Computed values

(CH₃)₂NNH₂* on hfac-precovered Ru(0001) (1.3 hfac/nm²), 1.59 nm² cell, hfac: hexafluoroacetylacetonate; rev-vdW-DF2; minimum adsorbate–surface N–Ru distance 2.15 Å; C–N bond length in the adsorbate 1.48 Å; N-N bond length of the adsorbed species 1.48 Å